DFT results

[rev-vdW-DF2] CaLiP [P63/mmc]: calculated energy gap = 1.1 eV
[r2SCANh] Sr₄CaS₅ [I4/mmm]: calculated energy gap = 3.5 eV
[DFT (PBEsol)] ZrAuCuIn [F4̄3m]: calculated energy gap = 0.0 eV
[GFN1-xTB (tight binding)] GeSi₃ [P4̄m2], 1 GPa (remark: doubtful: the gap is so narrow that the bands may be crossed or inverted): calculated energy gap = 0.1 eV
[LC-ωPBE] clinosafflorite (CoAs₂), uniaxial [010] strain of +1%: calculated energy gap = 3.9 eV; vs experiment: unstrained CoAs2 (P21/c): band gap = 0.35 eV (thermal gap, approximate)
[DFT-LDA] MgYCu₂ [P4/mmm]: calculated energy gap = 0.0 eV
[TM] MgMoBr₆ [R3̄]: calculated energy gap = 0.0 eV
[r2SCAN0] Ag₂TiS₃ [Cc]: calculated energy gap = 2.9 eV
[TM] Ca₃SeSiC₂ [Cmmm]: calculated energy gap = 0.8 eV
[HISS] AgCl [P6₃/mmc]: calculated energy gap = 3.1 eV; vs experiment: AgCl (NaCl structure, Fm-3m): band gap = 3.25 eV (indirect, at low temperature)
[HISS] BaRuP [P4/nmm], on the lattice of SrRuP: calculated energy gap = 0.0 eV
[SCAN+rVV10] Cl₃F [Cmc2₁]: calculated energy gap = 2.6 eV